Simulation summary

MgK2SiTeSe3 (Cm), on the lattice of MgTl2SiTeSe3; DFT-PBEsol; mean electron mass 0.46 electron masses
InAl3BN5 (Cm); DFT-PBEsol; mean electron mass 0.32 electron masses
Sc2YAlN4 (Cmm2); HLE17; mean electron mass 0.36 electron masses
GaB4As3PSb (P1), at 12 GPa; mTASK (remark: doubtful); mean electron mass 0.28 electron masses
BaSrSn2H12 (R-3m); DFT-PBEsol; mean electron mass 0.26 electron masses
LaAlWO6 (P312); DFT-PBEsol; mean electron mass 1.17 electron masses
C2H4S2 (Pna21); r2SCAN+D3(BJ); mean electron mass 2.35 electron masses
Zn2TiTe4 (I-42m); DFT (LDA) (remark: doubtful: the gap is so narrow that the bands may be inverted); mean electron mass 0.39 electron masses
C10H18Br2N4S2Sn (P-1), +2.4% uniaxial strain along [010], other dimensions held; r2SCAN+rVV10 (remark: doubtful: the cells may differ in a second way, such as a distortion that only some of them made, so their differences needn't come from the stated change); mean electron mass 2.52 electron masses
NaSnPO5 (C2/c); DFT-r2SCAN; mean electron mass 0.50 electron masses
Rb2CsNbO4 (I-42m), +3% shear strain between [001] and [100]; DFT-PBEsol; mean electron mass 0.52 electron masses
Ba2MnP2O8 (C2/m), -0.8% biaxial strain in the (001) plane; DFT-PBEsol; mean electron mass 1.80 electron masses
2H-barium nickelate (P6_3/mmc), -1% biaxial strain in the (0001) plane; DFT-HSE06 (remark: doubtful); mean electron mass 1.29 electron masses
6H-ZnS (P63mc), +3% uniaxial strain along [11-20], other dimensions held; DFT-PBEsol; mean electron mass 0.16 electron masses [measured: unstrained ZnS (phase not stated): electron mass 0.28 m_e (300 K)]
ordered CsPbI0.75Cl2.25 (Pm); DFT-HSE06; mean electron mass 0.86 electron masses
anatase hafnium oxide; DFT-PBEsol; mean electron mass 0.58 electron masses
CsRb2Au3Sb2 (R-3m); WC; mean electron mass 0.27 electron masses
NbSe2Cl2, freestanding sheet; DFT-HSE06; mean electron mass 1.30 electron masses
C10H6Cl2N2S2 (P-1), at 2 GPa; HSE06+D3(BJ); mean electron mass 0.77 electron masses
GaAl2As3 (P3m1); GLLB-SC; mean electron mass 0.10 electron masses
rhombohedral LaAlO3 (R-3c); vdW-DF2; mean electron mass 0.97 electron masses
C6H5NO3 (P2_1/m), at 1 GPa; rVV10; mean electron mass 2.11 electron masses
C22H12S2 (P2_1), at 4 GPa; HSE06+D3(BJ); mean electron mass 1.36 electron masses
ordered MgMnS1.5Se0.5 (Cm), +3% uniaxial strain along [001]; DFT-PBEsol; mean electron mass 1.43 electron masses
ordered W0.5Mo0.5AsBr (P3m1); r2SCAN+D3(BJ); mean electron mass 0.50 electron masses
ordered Zn2Sn0.5Si0.5O4 (P3m1); DFT-PBEsol; mean electron mass 0.26 electron masses
vacancy-ordered double perovskite Rb2SeBr6 (Fm-3m), +2.4% uniaxial strain along [111], other dimensions held; LAK (remark: doubtful); mean electron mass 0.43 electron masses
CdSnCl6 (R-3); DFT-r2SCAN; mean electron mass 0.51 electron masses
LiAs3O8 (C2/m), -1.5% biaxial strain in the (001) plane; DFT-PBEsol; mean electron mass 0.52 electron masses
C10H8N2 (P21/c), +3% uniaxial strain along [001], other dimensions held; r2SCAN+D3(BJ); mean electron mass 4.08 electron masses
ScIn2YN4 (Pmm2); DFT-PBEsol; mean electron mass 0.24 electron masses
BaSrZr3O8 (Cm); DFT-PBEsol; mean electron mass 1.53 electron masses